Computed values

| formula | case | theory | remark | result |
|---|---|---|---|---|
| Hf at the coincidence boundary between Mo (001) and TiN (001) | Γ = 1/0.79 atoms/nm², 8:9 interface supercell, twisted by 45°, TiN lattice strained -0.7% and -0.7% | RPBE | the same calculation in r2SCAN missed its lab check; an idealized interface, with no sites tried inside the TiN | Rice-Wang change in work of separation per solute atom, solute on the TiN fracture surface (negative if embrittling) 4.43 eV |
| Mo on the Ni site at the (101) twin boundary in MnP-type NiSi | one impurity atom per 1.01 nm² | DFT (r2SCAN) | not checked against measurements; the fracture surfaces are metastable | Rice-Wang strengthening energy per solute atom (positive = strengthening, negative = embrittling), solute left at its as-cleaved site -0.77 eV; change in work of separation per unit area (solute left in its as-cleaved position) -0.12 J/m²; free-surface segregation energy ΔE_seg^FS in NiSi, relative to the solute on a substitutional bulk site, with the solute where cleavage leaves it (negative = segregation favored) -1.00 eV |
| Au at the coincidence interface of Cu(111) with Ta-terminated WC-type TaN(0001) | one solute atom per 0.66 nm², matched at 4:3 surface cells, rotated by 30°, TaN strained by -0.6% and -0.6% | DFT (r2SCAN) | this method missed its lab check; an idealized interface, with no sites tried inside the TaN; the host has moments that may be an artifact; the conductor would break within itself first | Rice-Wang ΔW_sep per solute, solute retained on the cleaved Cu surface (< 0 embrittling) -0.60 eV; change in work of separation per unit area (solute on the Cu fracture surface) -0.14 J/m² |
| boron on Si sites in the B20 CoSi(001) / N-terminated TiN(111) coincidence interface | Γ = 1/1.15 atoms/nm², 6:15 interface supercell, twisted by 0°, TiN lattice strained 1.5% and -2.4% | RPBE | the same calculation in r2SCAN missed its lab check; an idealized interface, with no sites tried inside the TiN; the host has moments that may be an artifact; the interface was relaxed in a higher electronic state | Rice-Wang change in work of separation per solute atom, solute on the CoSi fracture surface (negative if embrittling) 0.59 eV |
| Si substituting for Sc at the coincidence interface of Al3Sc(111) with Si-terminated 3C-SiC(111) | Γ = 1/1.16 atoms/nm², 4:13 interface supercell, twisted by 13.9°, SiC lattice strained 4.1% and 4.1% | RPBE | the same calculation in r2SCAN missed its lab check; an idealized interface, with no sites tried inside the SiC; the conductor would break within itself first; includes a transfer of charge that parted faces wouldn't have | Rice-Wang change in work of separation per solute atom, solute on the SiC fracture surface (negative if embrittling) 0.00 eV |
| O substituting for N at the Σ3 (111)[1-10] symmetric tilt grain boundary in rock-salt TiN | one impurity atom per 0.70 nm² | RPBE | not checked against measurements; the fracture surfaces are metastable | ΔW_sep per solute atom (Rice-Wang), solute at the most stable site of either fracture surface, negative for embrittlement -2.07 eV |
| Mo-site W at the commensurate tetragonal MoSi₂(110)/TiN(111) heterointerface, Ti-terminated on the TiN side | Γ = 1/0.71 atoms/nm², 4:9 interface supercell, twisted by 0.1°, TiN lattice strained 0.9% and 0.6% | DFT (r2SCAN) | this method missed its lab check; an idealized interface, with no sites tried inside the TiN; the conductor would break within itself first | Rice-Wang change in work of separation per solute atom, solute on the MoSi₂ fracture surface (negative if embrittling) 0.05 eV; change in work of separation per unit area, solute on the MoSi₂ fracture surface 0.01 J/m² |
| iron at the coincidence-lattice interface between Mo(110) and bcc Ta(110) | one solute per 0.63 nm² of interface, lattice-matched at 9:8 surface cells with a 19.5° twist, mismatch strain of 1.1% and 1.1% taken up by Ta | DFT (r2SCAN) | this method missed its lab check; an idealized interface, with no sites tried inside the Ta; an atom of the conductor has entered the other material | Rice-Wang ΔW_sep per solute, solute retained on the cleaved Mo surface (< 0 embrittling) -0.51 eV; change in work of separation per unit area (solute on the Mo fracture surface) -0.13 J/m² |
| RhAl(110)/O-terminated α-quartz SiO₂(0001) coincidence interface with Ti substituted on Al sites | Γ = 1/1.25 atoms/nm², 10:6 interface supercell, twisted by 0°, SiO₂ lattice strained 0.9% and -1.1% | DFT-PBEsol | the same calculation in r2SCAN missed its lab check; an idealized interface, with no sites tried inside the SiO2; the partner has distorted; the conductor would break within itself first; the fracture surfaces are metastable; the bare oxygen-rich face may have a lower form | Rice-Wang change in work of separation per solute atom, solute on the RhAl fracture surface (negative if embrittling) 0.50 eV |
| Ta solute atom at a CSL interface of Mo(110) and Ti(0001) | one solute per 1.05 nm² of interface, lattice-matched at 15:14 surface cells with a 0.4° twist, mismatch strain of 1.4% and -0.6% taken up by Ti | RPBE | the same calculation in r2SCAN missed its lab check; an idealized interface, with no sites tried inside the Ti; the partner has distorted; the host has moments that may be an artifact | Rice-Wang ΔW_sep per solute, solute retained on the cleaved Ti surface (< 0 embrittling) 2.27 eV |
| In at the coincidence interface of Rh(111) with Ti-terminated TiN(111) | one solute atom per 1.00 nm², matched at 16:13 surface cells, rotated by 13.9°, TiN strained by -0.4% and -0.4% | DFT-PBEsol | the same calculation in r2SCAN missed its lab check; an idealized interface, with no sites tried inside the TiN; the conductor would break within itself first | Rice-Wang ΔW_sep per solute, solute retained on the cleaved Rh surface (< 0 embrittling) -1.29 eV |
| Ti segregant at the Ta-terminated Ir(111)/WC-type TaN(0001) coincidence interface | Γ = 1/1.02 atoms/nm², 16:13 interface supercell, twisted by 13.9°, TaN lattice strained 2.7% and 2.7% | DFT (r2SCAN) | this method missed its lab check; an idealized interface, with no sites tried inside the TaN; the host has moments that may be an artifact; the conductor would break within itself first | Rice-Wang ΔW_sep per solute, solute retained on the cleaved Ir surface (< 0 embrittling) -0.41 eV; change in work of separation per unit area (solute on the Ir fracture surface) -0.06 J/m² |
| Ni at the coincidence interface of Ir(111) with β-Si3N4(0001) | one solute atom per 1.60 nm², matched at 25:3 surface cells, rotated by 30°, Si3N4 strained by 3.2% and 3.2% | DFT-PBEsol | the same calculation in r2SCAN missed its lab check; an idealized interface, with no sites tried inside the Si3N4; the fracture surfaces are metastable; includes a transfer of charge that parted faces wouldn't have | Rice-Wang change in work of separation per solute atom, solute on the Si₃N₄ fracture surface (negative if embrittling) 1.22 eV |
| interstitial B at the metastable form of the Σ5 (310)[001] symmetric tilt grain boundary in θ-CuAl2 | one impurity atom per 0.91 nm² | DFT (r2SCAN) | not checked against measurements; on the faces it's nearly two separate defects; the fracture surfaces are metastable | ΔW_sep per solute atom (Rice-Wang), solute at the most stable site of either fracture surface, negative for embrittlement -0.02 eV; W_sep(segregated) − W_sep(clean), solute at the lowest-energy site on either fracture surface 0.00 J/m²; FS segregation energy of the solute from an interstitial site in bulk CuAl₂, minimum-energy site on either fracture surface (negative = bound) -0.79 eV |
| substitutional Ru on a Ti site at the C54 TiSi₂(001)/Ta-terminated WC-type TaN(0001) coincidence interface | solute coverage of one atom per 1.38 nm², surface unit cells matched 7:19, relative rotation 4.2°, -1.2% and -1.8% strain on TaN, a < b < c setting | RPBE | the same calculation in r2SCAN missed its lab check; an idealized interface, with no sites tried inside the TaN; the conductor would break within itself first | Rice-Wang change in work of separation per solute atom, solute on the TiSi₂ fracture surface (negative if embrittling) -0.22 eV |
| Ti_Sc substitutional defect at the coincidence-site interface of Al₃Sc(111) and Ta-terminated WC-structured TaN(0001) | Γ = 1/0.87 atoms/nm², 1:4 interface supercell, twisted by 0°, TaN lattice strained -1.6% and -1.6% | DFT-PBEsol | the same calculation in r2SCAN missed its lab check; an idealized interface, with no sites tried inside the TaN; the conductor would break within itself first | Rice-Wang change in work of separation per solute atom, solute on the TaN fracture surface (negative if embrittling) 2.86 eV |